DFT results

Q: What does r2SCAN give for tetragonal tungsten bronze Nb5Ba3O15?
A: The magnetic moment is 0.00 μ_B/atom.